Simulation summary

When Cu2NiSnO4 in P2/m is calculated with r2SCAN, for its lowest face, the γs is 0.85 J m-2 and the ionization potential of the surface is 4.88 eV.
We ran r2SCAN, for its lowest face on TiMn2B4 in Immm and found that its γs is 2.20 J m-2 and its work function Φ is 3.70 eV.
When Ba12PtAu6 in R-3 is calculated with r2SCAN+rVV10, for its lowest face, the γs is 0.40 J m-2 and the work function Φ is 2.41 eV.
When ZrIrSn in P-62m, hexagonal is calculated with r2SCAN, for its lowest face, the γs is 1.40 J m-2 and the work function Φ is 4.33 eV.